DFT results

BaBi3 (space group Pm-3m) was studied in derived from the RPA on formation and cohesion (on PBEsol's orbitals), where its formation energy of a compound per Bi atom by the RPA equals -0.74 eV.